CGa2Mn6 in #123 by r²SCAN → net spin moment 0.6 μ_B/atom
Co8Fe3Ga5 in #166 by r²SCAN → nearest-neighbour Co–Ga distance 2.42 angstrom, nearest-neighbour Fe–Co distance 2.45 angstrom
CeCm4O10 in #139 by r²SCAN → unscreened plasma frequency 1.81 eV, Fermi-surface rms average of v_F 1.90 ×10⁵ m/s, ρλ 32.8 ×10⁻¹⁶ Ω m², smallest intraband plasma frequency 1.06 eV, largest intraband plasma frequency 2.09 eV, product of bulk resistivity and mean free path (ρ_0λ) along the optimal axis 25.9 ×10⁻¹⁶ Ω m²
MoPd3Pt4 in I4/mmm by r²SCAN → magnitude of m_s(Mo) with SOC 0.20 μ_B, total spin magnetic moment with spin-orbit coupling 0.26 μB per formula unit